DFT results

formula & case & theory & remark & shortest Ga-Si bond length between adsorbate and surface [Å] \\
\hline
GaMe3 adsorbed on bare C54-TiSi2(001) & undissociated, 0.64 molecules/nm² & rev-vdW-DF2 & the thin slab distorts; the surface is metastable, as it has a lower form; at best metastable, as a reacted form is lower in r2SCAN+rVV10 & 2.48 \\